Calculated properties

Ca2Ir2Al3 in C2/m, neutral Ca vacancy, 28-atom cell by optB88-vdW => density of states within about 0.4 eV of the Fermi level 0.482 states/eV per atom
1T'-TaTe₂ in No. 12, P incorporated on the Te sublattice (site 2 of 3), on 1 of 18 sublattice sites by SOGGA (remark: doubtful: the cells may differ in a second way, such as a distortion that only some of them made, so their differences needn't come from the stated change) => density of states within about 0.4 eV of the Fermi level 0.397 states/eV per atom
trigonal Nb₄Al₂CN in No. 164, Bi incorporated on the Nb sublattice (next to 3 C), on 1 of 16 sublattice sites by DFT (LDA) => density of states within about 0.4 eV of the Fermi level 0.430 states/eV per atom
rhombohedral Cu-Al compound Cu₂Al₅ in No. 166, neutral Al vacancy (next to 9 Al and 3 Cu), 49-atom simulation cell by r²SCAN+rVV10 => density of states within about 0.4 eV of the Fermi level 0.329 states/eV per atom
rhombohedral YSc₂N (yttrium scandium nitride) in No. 166, neutral Sc vacancy, 36-atom simulation cell by DFT-r2SCAN => density of states within about 0.4 eV of the Fermi level 0.947 states/eV per atom
trigonal WVS₃Se in No. 156 by DFT-r2SCAN => density of states within about 0.4 eV of the Fermi level 0.180 states/eV per atom, spin polarisation near the Fermi level -48.02 %, largest spin moment on one atom 0.972 μB
rhombohedral Y-Cu-Zn-Ga compound Y₄CuZn₂Ga in No. 166 by DFT-r2SCAN => density of states within about 0.4 eV of the Fermi level 0.734 states/eV per atom
HfSTe in P-3m1, I substituting for Te, 1 in 8 by rVV10 => density of states within about 0.4 eV of the Fermi level 0.347 states/eV per atom
tetragonal Sc-Pt-Al compound ScPt₆Al in No. 123, neutral B at an interstitial site, 32-atom simulation cell by DFT-HSE06 => density of states within about 0.4 eV of the Fermi level 0.384 states/eV per atom
trigonal Ta-W-Mo compound Ta₃W₂Mo₄ in No. 164, neutral W vacancy, 36-atom simulation cell by DFT-PBEsol => density of states within about 0.4 eV of the Fermi level 0.644 states/eV per atom
orthorhombic W₂MoVTe₈ (tungsten molybdenum vanadium telluride) in No. 25, Ga incorporated on the W sublattice (site 1 of 2), on 1 of 4 sublattice sites by r²SCAN+rVV10 => density of states within about 0.4 eV of the Fermi level 0.252 states/eV per atom, spin polarisation near the Fermi level -0.56 %, net spin moment of the cell 2.62 μB, largest spin moment on one atom 1.564 μB
tetragonal Nb-Au compound Nb₃Au₂ in No. 139, W incorporated on the Nb sublattice (next to 2 Au and 12 Nb), 16.7% W-doped by DFT-PBEsol => density of states within about 0.4 eV of the Fermi level 0.589 states/eV per atom
CaCuO2 in P4/mmm, Sn substituting for Cu, 8.33% Sn by HISS => density of states within about 0.4 eV of the Fermi level 0.086 states/eV per atom
AlB2-type VB2 in P6/mmm, Ni substituting for V, 1 in 8 by DFT-HSE06 => density of states within about 0.4 eV of the Fermi level 0.265 states/eV per atom
trigonal Ti₆Sn₂O (titanium tin oxide) in No. 164, neutral O self-interstitial, 27-atom simulation cell by DFT-r2SCAN => density of states within about 0.4 eV of the Fermi level 0.776 states/eV per atom
tetragonal Ca₂Pt₇CuP₃ (calcium platinum copper phosphide) in No. 119, neutral Cu self-interstitial, 26-atom simulation cell by r²SCAN+SOC => density of states within about 0.4 eV of the Fermi level 0.400 states/eV per atom
triclinic Mg-Au-Zn-Ga compound Mg₁₁AuZn₂Ga₂ in No. 1, near configuration by DFT-HSE06 => density of states within about 0.4 eV of the Fermi level 0.322 states/eV per atom
monoclinic Ge₁₀SiC in No. 8 by MS1 => density of states within about 0.4 eV of the Fermi level 0.076 states/eV per atom
rhombohedral Y-Pd-Ag compound Y₄Pd₂Ag in No. 166 by DFT-PBEsol => density of states within about 0.4 eV of the Fermi level 0.872 states/eV per atom
Ca2Au2PSb in P3m1, S substituting for Sb, 1 in 9 by DFT-r2SCAN => density of states within about 0.4 eV of the Fermi level 0.278 states/eV per atom
monoclinic Pt-Ag compound Pt₅Ag₇ in No. 6 by TM => density of states within about 0.4 eV of the Fermi level 0.488 states/eV per atom
V3Mo in Fm-3m, Nb substituting for Mo, 1 in 8 by DFT-HSE06 => density of states within about 0.4 eV of the Fermi level 1.128 states/eV per atom
monoclinic La-Y-Ir-Cu compound LaY₂Ir₇Cu₂ in No. 12, Lu incorporated on the Y sublattice, on 1 of 6 sublattice sites by r²SCAN+SOC => density of states within about 0.4 eV of the Fermi level 0.691 states/eV per atom
rhombohedral Zr-Ru-Ga compound Zr₃Ru₄Ga in No. 166, Si incorporated on the Ga sublattice, on 1 of 4 sublattice sites by DFT-r2SCAN => density of states within about 0.4 eV of the Fermi level 0.343 states/eV per atom
tetragonal Ti-Co-Al compound TiCo₂Al₂ in No. 139 by MS1 => density of states within about 0.4 eV of the Fermi level 0.761 states/eV per atom, spin polarisation near the Fermi level -18.92 %, largest spin moment on one atom 1.469 μB
Co10InRh3Ni2 in Pm by HSE12s => density of states within about 0.4 eV of the Fermi level 0.235 states/eV per atom, spin polarisation near the Fermi level 0.15 %, largest spin moment on one atom 2.434 μB
MoSi2-type Cr₂Al, Be incorporated on the Al sublattice, 20% Be-doped by DFT-r2SCAN => density of states within about 0.4 eV of the Fermi level 0.721 states/eV per atom
monoclinic Mg-In-Ga compound Mg₃In₂Ga₃ in No. 12 by DFT-PBEsol => density of states within about 0.4 eV of the Fermi level 0.388 states/eV per atom
orthorhombic Sc₃Te₄ (scandium telluride) in No. 55, I incorporated on the Te sublattice (4-fold site), on 1 of 16 sublattice sites by OFR2 => density of states within about 0.4 eV of the Fermi level 0.477 states/eV per atom
monoclinic Pt-Pd-In compound PtPdIn in No. 12, neutral Pt on the Pd site, 36-atom simulation cell by DFT-PBEsol => density of states within about 0.4 eV of the Fermi level 0.372 states/eV per atom
BaSr2Cu in R3m, K substituting for Sr (site 2 of 2), 1 in 14 by mBEEF => density of states within about 0.4 eV of the Fermi level 1.010 states/eV per atom
ScPdNi4 in F-43m, neutral Pd-on-Ni antisite, 24-atom cell by DFT-HSE06 => density of states within about 0.4 eV of the Fermi level 0.642 states/eV per atom